optPBE-vdW gives BaHfNb2O8 (P-3m1) an E<sub>f</sub> of -3.21 eV per atom. MACE-MPA-0 (machine-learned potential) predicts that Hf3Co2NiSi3 (P3m1) has a compression modulus of 143 GPa. mTASK gives C<sub>6</sub>H<sub>2</sub>B<sub>2</sub>Cl<sub>2</sub>O<sub>4</sub> (P-1) (at 2 GPa) (remark: doubtful) a hole eff. mass (directional harmonic avg.) of 1.786 m_0. SCAN gives NiVSb<sub>2</sub> (P6<sub>3</sub>/mmc) (remark: doubtful: it includes the strain energy of another functional's geometry) an E<sub>f</sub> of -0.10 eV per atom. TASK gives ThRhP (F-43m) a CBM effective mass of 0.38 m_0. HSE06 gives PbSnO3 (I4/mcm) an a-axis length of 5.707 Å, a c of 8.255 Å, a ρ of 9.237 g/cm3, a mean nearest-neighbour distance of 2.172 Å, a shortest Pb–X distance (X in the first shell) of 2.631 Å and a longest Pb–neighbour distance in the first coordination sphere of 2.853 Å. As measured, PbSnO3 (phase not stated) has a density of 8.1 g/cm³. r2SCAN predicts that RuCo<sub>2</sub>Ni (Cm) (+4.5% biaxial strain in the (010) plane) has a net magnetization of 1.27 μB/atom. LDA gives Sc<sub>5</sub>SeS<sub>4</sub> (Immm) a near-Fermi-level density of states (DOS, window half-width ≈ 0.2 eV) of 0.505 states/eV per atom. r2SCAN predicts that Na<sub>5</sub>NpO<sub>6</sub> (C2/m) (+2.25% biaxial strain in the (100) plane) has a computed lowest direct bandgap of 1.479 eV. r2SCAN+D3(BJ) gives zirconia (R-3m) a ρ of 5.432 g/cm3, a mean nearest-neighbour distance of 2.144 Å, an a-axis length of 3.417 Å, a c of 22.35 Å and an average nearest-neighbor distance at the 3-coordinate O site of 2.148 Å. Experiment gives ZrO2 (phase not stated) a density of 6 g/cm³ (commercial gauge block ceramic). N12 gives Ti<sub>3</sub>VSi<sub>2</sub>N<sub>2</sub> (P-3m1) a near-Fermi-level density of states (DOS, window half-width ≈ 0.4 eV) of 0.521 states/eV per atom. GFN1-xTB (tight binding) predicts that SnSi<sub>7</sub> (P-4m2) (on the lattice of GeSi7) has a lowest optical phonon frequency at Γ (imaginary shown as negative) of 47.30 cm-1. MACE-MPA-0 (machine-learned potential) gives Sc2InP (R-3m) a lowest optical phonon frequency at Γ (imaginary shown as negative) of 92.82 cm-1. LDA predicts that Mg<sub>3</sub>IrAu<sub>2</sub> (P4/mmm) has a near-Fermi-level density of states (DOS, window half-width ≈ 0.2 eV) of 0.297 states/eV per atom. HSE06+D3 gives CClN (I4mm) (at 1.5 GPa) a computed band gap E<sub>g</sub> of 6.63 eV. optB88-vdW gives IrRhSi2 (P21/m) (+1% biaxial strain in the (010) plane, other dimensions held) (remark: doubtful: the average over energy may be far from the value at the Fermi level itself, and can even change the other way) a near-Fermi-level density of states (DOS, window half-width ≈ 0.2 eV) of 0.344 states/eV per atom. r2SCAN gives MgZrIrRh (P-42m) an average volume per atom of 16.2 A^3/atom. r2SCAN gives Bi<sub>12</sub>HfO<sub>20</sub> (I23) a hole eff. mass (directional harmonic avg.) of 0.936 m_0. LDA predicts that CoPdSi<sub>2</sub> (P4mm) has a lowest optical phonon frequency at Γ (imaginary shown as negative) of 161.1 cm-1. BLYP+D3(BJ) gives PNO2F6 (C2/m) (+2% biaxial strain in the (001) plane, other dimensions held) a strain energy per atom of 2.364 meV atom⁻¹ and an average in-plane normal stress (+ tensile, − compressive) of 1.521 GPa. r2SCAN+SOC gives RhCuZn4 (C2/m) an average volume per atom of 13.2 A^3/atom. HSE06 gives MnRh<sub>5</sub>Ag<sub>2</sub> (I4/mmm) (on the lattice of MnRh5Cu2) a net magnetization of 0.45 μB/atom. PBEsol gives CsO2Cl (Cmcm) (+1.5% biaxial strain in the (100) plane) a hole eff. mass (directional harmonic avg.) of 2.016 m_0, a strain energy per atom of 0.305 meV atom⁻¹ and an average in-plane normal stress (+ tensile, − compressive) of 0.245 GPa. r2SCAN gives KSnAs (P6<sub>3</sub>mc) (on the lattice of KSnSb) a hole eff. mass (directional harmonic avg.) of 0.385 m_0.